Relaxed structures from a DFT study of the gas-phase protolysis AlH(CH3)2 + CH3CH2OH → AlH(CH3CH2O)(CH3) + CH4

They can include metastable forms and fragments. Learned potentials proposed many of the starting structures.

A free molecule (1 Al, 3 C, 9 H and 1 O atoms, singlet), relaxed in ωB97X-D3(BJ):
14
pbc="F F F"
Al -1.03 -0.646 -0.691
C -0.977 -1.029 -2.591
H -1.38 -2.035 -2.802
H -1.602 -0.318 -3.158
H 0.046 -0.982 -2.998
C 1.163 1.427 1.607
H 2.077 1.575 1.009
H 1.391 1.662 2.659
H 0.402 2.139 1.251
C 0.667 -0.005 1.471
H 1.425 -0.703 1.871
H -0.25 -0.143 2.077
O 0.428 -0.331 0.117
H -2.36 -0.612 0.178

The reactants' complex (1 Al, 4 C, 13 H and 1 O atoms, singlet), relaxed in ωB97X-D3(BJ):
19
pbc="F F F"
Al 0.019 0.372 -1.061
C 1.935 0.715 -0.784
H 2.481 -0.145 -0.36
H 2.103 1.576 -0.113
H 2.428 0.96 -1.742
C -1.136 1.897 -1.556
H -0.959 2.789 -0.927
H -0.931 2.211 -2.595
H -2.217 1.669 -1.517
H -0.399 -1.074 -1.64
C 0.449 -1.824 1.526
H 0.329 -2.808 2.004
H 1.117 -1.208 2.147
H 0.918 -1.974 0.542
C -0.905 -1.168 1.379
H -1.562 -1.753 0.715
H -1.397 -1.036 2.355
O -0.721 0.152 0.8
H -1.551 0.647 0.827
